Calculated properties

β-phase ZrF$_4$(100), ligand transfer F* + SiCl(CH3)3 → Cl* + SiF(CH3)3, which hands Cl to a top Zr atom (originally bonded to 6 F), 1.54 nm² surface cell by ωB97M-V//r2SCAN+rVV10 (remark: not checked against measurements) -> energy of the lowest-energy bound state located relative to the separated reactants -1.37 eV, reaction energy from the strongest-bound state located to the separated products 1.26 eV
fivefold site of GaF$_3$(01-12), ligand transfer F* + AlCl(CH3)2 → Cl* + AlF(CH3)2, which hands Cl to a top Ga atom (originally bonded to 5 F), 2.01 nm² surface cell by r2SCAN+rVV10 (remark: not checked against measurements) -> energy of the lowest-energy bound state located relative to the separated reactants -3.10 eV